{"compound": "CoCuGa3(11-20) surface", "space_group": "No. 156", "system": "slab thickness = 6.2 Å", "method": "PBEsol", "remark": "doubtful: it includes the strain energy of another functional's geometry", "γ_surf [J/m2]": 1.4}
{"compound": "ordered Hf0.5Zr0.5O2(0 0 1) surface", "space_group": "No. 14", "system": "slab thickness = 10.8 Å", "method": "LDA", "IP [eV]": 6.9}
{"compound": "Ag2Ti2SiGe", "space_group": "No. 31", "method": "PBEsol", "density of states N(E) averaged over approximately EF ± 0.4 eV [states/eV per atom]": 0.728}
{"compound": "Ta2NbB2", "space_group": "No. 127", "method": "WC", "density of states N(E) averaged over approximately EF ± 0.4 eV [states/eV per atom]": 0.298}
{"compound": "Fe2CuPdN", "space_group": "P4/mmm", "method": "WC", "density of states N(E) averaged over approximately EF ± 0.4 eV [states/eV per atom]": 0.773, "spin polarization around the Fermi energy [%]": -66.80, "largest on-site spin moment [μ_B]": 2.513}
{"compound": "Ca8SCl15", "space_group": "Cm", "system": "far pair", "method": "PBE+D3(BJ)", "calculated largest energy gap near the Fermi level [eV]": 3.749, "calculated E_gap (HOMO-LUMO) [eV]": 0.389}
{"compound": "CaBrCl", "space_group": "P2/m", "system": "(110) surface, 3.5 Å film", "method": "LDA", "IP [eV]": 6.4}
{"compound": "Sc3In2N5", "space_group": "I4/mmm", "method": "PET-MAD-S 1.6 (machine-learned potential)", "formation energy per atom [eV/atom]": -1.3}